Computed values

Formula & Symmetry & Theory & Nv at 300 K [per cm³] & Energy offset ΔE to the next same-spin valence band [eV] & Absolute VBM↑–VBM↓ separation [eV] \\
\hline
triclinic cobalt niobium oxide Co3NbO8 & P1 & r2SCAN+U & 5.5e+20 & 0.00 & 0.01 \\
monoclinic Mn2Cr(PO4)3 & C2/c & r2SCAN+U & 1e+20 & 0.29 & 0.03 \\
triclinic manganese oxide Mn15O28 & P-1 & r2SCAN+U & 4e+20 & 0.03 & 1.56 \\
rhombohedral lanthanum technetium oxide La6TcO12 & R-3 & DFT-r2SCAN & 2.6e+20 & 1.24 & 1.32 \\
Tl3Np2TiS6 & C2/m & DFT-r2SCAN & 5.9e+19 & 0.03 & 1.17 \\
CaPaCl6 & C2/m & r2SCAN+rVV10 & 2.5e+21 & 2.90 & 2.93 \\
tetragonal nickel niobium oxide NiNbO4 & I41md & r2SCAN+U & 4.8e+19 & 0.29 & 0.03 \\
triclinic gadolinium yttrium oxide Gd3Y13O24 & P1 & DFT-r2SCAN & 4.1e+20 & 0.00 & 0.04 \\
cubic chromium vanadium oxide CrV2O7 & Pa-3 & r2SCAN+U & 1.2e+21 & 0.00 & 0.62 \\
Na2InNpCl8 & P-1 & r2SCAN+rVV10 & 7.9e+20 & 0.13 & 2.51 \\
trigonal CdRhTeO6 & P-31c & DFT-r2SCAN & 3.5e+20 & 0.00 & 0.18 \\
pyrochlore Gd2Mn2O7 & - & r2SCAN+U & 1.5e+20 & 0.00 & 0.25 \\